Simulation summary

Task: estimate the LDA result for a 2D sheet of trigonal SnTaVS6 [#149] (1L).
Answer: electron work function 5.82 eV

Q: What does r2SCAN give for a neutral La vacancy in fcc La [Fm-3m] (36-atom cell, from the pure elements)?
A: The energy of formation is 1.43 eV.

Q: What does LDA give for the (10-10) surface of NiAs-type SnCu [#194] (14.1 Å thick)?
A: The DOS within ~0.2 eV of EF is 0.423 states/eV per atom.

Task: estimate the r2SCAN result for the (010) surface of monoclinic Pb2SnS2Se [#8] (8.5 Å thick).
Answer: ionisation energy 4.63 eV

Q: What does r2SCAN give for the (010) surface of orthorhombic LiAg3Pd2H4 [#38] (9.2 Å thick) (remark: doubtful: it includes the strain energy of another functional's geometry)?
A: The specific surface energy is 0.66 J m⁻².

Task: estimate the PBEsol result for the (010) surface of In3AsSb2 [Imm2] (20.3 Å film).
Answer: average nearest-neighbor distance 2.695 Å, film thickness t from the outermost nuclear positions 18.57 Å and shortest nearest-neighbor distance 2.609 Å

Task: estimate the PBE result for monoclinic CoCu2 [#12].
Answer: magnetic moment per atom 0.48 Bohr magnetons per atom

Q: What does HSE06@PBE give for the (111) surface of vacancy-ordered double perovskite Rb2SnBr6 (18.4 Å thick)?
A: The ionisation energy is 7.14 eV.

Q: What does RPBE give for orthorhombic Hf3TaWC5 [#44] (remark: doubtful: it includes the strain energy of another functional's geometry)?
A: The formation energy is -0.70 eV/atom.

Q: What does RPBE give for the (111) surface of L1₂-ordered AgPt3 (4.5 Å thick)?
A: The DOS within ~0.2 eV of EF is 1.242 states/eV per atom.

Task: estimate the r2SCAN result for monoclinic Co2PtNiSi4 [#6].
Answer: cell length a 5.146 Å, lattice constant b 3.336 Å, cell length c 5.825 Å and β (conventional cell) 90.32 degrees

Q: What does r2SCAN give for cubic MnFe3 [#221] (remark: doubtful)?
A: The cell volume per atom is 10.0 Å^3/atom.

Q: What does HSE06 give for Hf_Ta in orthorhombic Ta2O5 [#59] (25% Hf-doped) (remark: doubtful)?
A: The total magnetic moment per cell is 1 Bohr magnetons.

Task: estimate the revPBE result for the (010) surface of monoclinic InGaAlP3 [#8] (8.0 Å thick) (remark: doubtful: it includes the strain energy of another functional's geometry).
Answer: specific surface energy 0.62 J m⁻²

Task: estimate the PET-OMat-S (machine-learned potential) result for monoclinic Sb4S3Te3 [#12] (remark: doubtful: it relaxed to a cell whose proportions differ from the given one's by over 8%).
Answer: K0 9 GPa

Task: estimate the PBEsol result for Cd_Al in trigonal NiAl2 [#164] (5.56% Cd-doped).
Answer: DOS within ~0.4 eV of EF 0.438 states/eV per atom

Task: estimate the optB88-vdW result for a sheet of PbSe [Cmcm] (1 layer).
Answer: hole effective mass mh* harmonically averaged over directions 0.149 m₀

Task: estimate the PBEsol result for the (111) surface of cubic Ta [#229] (10.4 Å thick).
Answer: DOS within ~0.2 eV of EF 1.092 states/eV per atom

Task: estimate the r2SCAN result for neutral Vac_P in cubic Ca3PI3 [#214] (supercell of 28 atoms).
Answer: mean radial displacement of the defect's first coordination shell (positive outward) 0.097 Å and greatest distance moved by any host atom 0.099 Å

Q: What does HSEsol give for monoclinic YSc2InN4 [#10]?
A: The calculated maximum gap around the Fermi energy is 1.786 eV and the calculated E_LUMO − E_HOMO is 1.786 eV.

Task: estimate the r2SCAN result for orthorhombic Ag2MgZn3 [#63].
Answer: DOS within ~0.4 eV of EF 0.221 states/eV per atom and highest Γ-point phonon frequency of the simulation cell 370.5 1/cm

Q: What does PBEsol give for orthorhombic IrNi2Au [#47]?
A: The DOS within ~0.2 eV of EF is 1.515 states/eV per atom, the Fermi-surface average of vF is 2.024 10⁵ m/s, the spin polarization around the Fermi energy is -1.82 % and the highest spin moment of any atom is 0.305 Bohr magnetons.

Task: estimate the PBEsol result for the (111) surface of beta-Co (12.0 Å thick).
Answer: DOS within ~0.2 eV of EF 0.941 states/eV per atom, spin polarization around the Fermi energy -67.61 % and highest spin moment of any atom 1.690 Bohr magnetons

Task: estimate the SevenNet-0 (machine-learned potential) result for Li2Ga2SO3 [Pc].
Answer: G_Hill 30.12 GPa, E_Hill 77.05 GPa, highest Γ-point phonon frequency of the simulation cell 600.2 1/cm, enthalpy of mixing ΔH_mix from the Pna21 end members LiGaO2 and LiGaS2 79.15 meV/atom, polycrystalline Poisson's ratio ν (Hill average) 0.279 and vL (polycrystal) 5.176 km/s